First-principles data

compound; case; theory; remark; reaction energy relative to isolated adsorbed species, without coadsorbate interactions [eV]
loss of one H atom from adsorbed HCOOH to the Rh(111) surface, leaving COOH* and H*, at a CH₂CHCH₂ precoverage of 3.0 per nm²; slab cell with a surface area of 1.01 nm²; RPBE//rev-vdW-DF2; not checked against measurements; -0.51
CH₃OH* → CH₃* + OH* elementary step on molybdenum (321) with 1.8 acac ligands per square nanometre; 1.67 nm² cell, acac: acetylacetonate; r2SCAN+rVV10//rev-vdW-DF2; "not checked against measurements; the layer has a lower arrangement that the search missed"; -2.48